Calculated properties

With DFT-PBEsol, we obtain for Ti5Ru3 (P4/mmm) (remark: without LO-TO splitting) a maximum zone-center phonon frequency (no LO-TO splitting) of 341 cm⁻¹.
With optB88-vdW, we obtain for ScAuAg (P4/mmm) an electronic density of states near the Fermi level (within about 0.2 eV) of 0.402 states/eV per atom.
Calculations on C5H4N2O3S2 (P-1) (-3.6% equibiaxial strain in (001), other strain components zero) with rVV10 yield a calculated minimum direct energy gap of 2.116 eV.
Calculations on MgAg2TeSe4 (Cmmm) with PET-OMAD-S (machine-learned potential) yield a total energy minus that of the Imma configuration in which 46% of pairs are unlike of 103.7 meV/atom.
Calculations on FeNi4PdSb (P4/mmm) with PBEsol+DMFT yield a largest persistent d-electron local moment in the paramagnet of 2.749 Bohr magnetons and a maximum short-time (τ = 0) d-shell moment of 2.895 Bohr magnetons.
Calculations on rutile vanadium dioxide (applied [110]–[001] shear of +2.25%) with DFT-HSE06 yield a net magnetic moment μ of 0.3 μ_B/atom.
With DFT-HSE06, we obtain for Cu4Hg2SnGeSe8 (Amm2) a calculated minimum direct energy gap of 0.401 eV.
Calculations on Ga4N3P (R3m) (pressurized to 4 GPa) with DFT-r2SCAN yield a volume of 13 A^3/atom.
Calculations on C4H8N10S8 (P-1) with PET-MAD-S 1.6+D3(BJ) (machine-learned potential) yield a frequency of the lowest Γ-point optical mode (negative values denote imaginary frequencies) of 47.74 cm⁻¹.
Calculations on WSnS4 (Cm) with r²SCAN+rVV10 yield an electronic density of states near the Fermi level (within about 0.2 eV) of 0.255 states/eV per atom.
With rev-vdW-DF2, we obtain for WTiMo2S8 (Imm2) a volume of 18 A^3/atom.
With PET-MAD-S 1.6 (machine-learned potential), we obtain for Ba2TiSTe2Se (Immm) (remark: without LO-TO splitting) a maximum zone-center phonon frequency (no LO-TO splitting) of 225 cm⁻¹.
With DFT-r2SCAN, we obtain for palladium monotelluride (F-43m) a bulk elastic modulus of 76 GPa.
With DFT-HSE06, we obtain for Li2MgCdSb2 (P-4m2) a calculated E_g of 1.6 eV.
With DFT-r2SCAN, we obtain for In2PAs (Pm) (+1.5% biaxial strain in the (100) plane) a longest P–neighbour distance in the first coordination sphere of 2.595 Å and an out-of-plane strain normal to (100) of -1.083 %.
Calculations on Mo2CrN (P6_3/mmc) with vdW-DF-cx (remark: doubtful: it includes the strain energy of another functional's geometry) yield an E_form of 0.0 eV/atom.
Calculations on Ti2Se (P63/mmc) with DFT-HSE06 yield a C33 of 280.6 GPa, a C44 of 104.3 GPa, a Poisson's ratio (Voigt–Reuss–Hill average) of 0.314, a polycrystalline longitudinal sound velocity of 5.963 km s⁻¹, an aggregate shear-wave velocity V_S of 3.103 km s⁻¹ and a Debye temperature from elastic constants of 400.8 K.
With mTASK, we obtain for cotunnite HfO2 (Pnma) (-3% biaxial strain in the (001) plane) (remark: doubtful) a hole conductivity effective mass (directional harmonic mean) of 0.959 m₀.
With DFT-HSE06, we obtain for BaAuSeF (P4/nmm) (lattice fixed to that of BaAgSeF) a calculated minimum direct energy gap of 1.409 eV and a hole conductivity effective mass (directional harmonic mean) of 0.603 m₀.
With GFN1-xTB (tight binding), we obtain for Bi2SbSe4 (Imma) (remark: doubtful: it relaxed to a cell whose proportions differ from the given one's by over 8%) a Voigt–Reuss–Hill shear modulus of 20.57 GPa, an E_Hill of 56.04 GPa, a Poisson's ratio (Voigt–Reuss–Hill average) of 0.362, a polycrystalline longitudinal sound velocity of 3.498 km s⁻¹, an aggregate shear-wave velocity V_S of 1.624 km s⁻¹ and a Debye temperature from elastic constants of 183.8 K.
Calculations on Sr5B3O9F (Cm) with DFT-r2SCAN yield an E_form of -3.2 eV/atom.
With DFT-r2SCAN, we obtain for Cr2Al (I4/mcm) a volume of 13 A^3/atom.
With DFT-PBEsol, we obtain for Nb2Ti3V4 (P-3m1) a frequency of the lowest Γ-point optical mode (negative values denote imaginary frequencies) of 78.08 cm⁻¹.
Calculations on Cd4SnO5 (I4) with MACE-MPA-0 (machine-learned potential) yield an E_form of -1.1 eV/atom.
With r²SCAN+rVV10, we obtain for C10H10FeN4O10 (P-1) (at 1.5 GPa) a largest atomic spin magnetic moment of 3.558 Bohr magnetons.
Calculations on antimony pentafluoride (I4/m) with HSE06+D3 yield a calculated E_g of 6.2 eV.
Calculations on Ru3Pd3Al5Ge (Cmm2) with PET-OMAD-S (machine-learned potential) yield a bulk elastic modulus of 180 GPa.
Calculations on Co2AlGa2 (P-3m1) with MACE-MPA-0 (machine-learned potential) yield an E_form of -0.3 eV/atom.
With optB88-vdW, we obtain for Pt2Cu3Au3 (Pm) (Pm chemical order, 43% hetero-pairs) an E_form of 0.0 eV/atom.
Calculations on La3Ag3Bi4 (I-43d) with DFT-r2SCAN yield a volume of 28 A^3/atom.
With mBEEF, we obtain for VAl4 (Im-3m) a spin polarization near the Fermi level of -65.77 % and a largest atomic spin magnetic moment of 0.730 Bohr magnetons.
With DFT-r2SCAN, we obtain for YAlGeO5 (Pbam) a volume of 11 A^3/atom.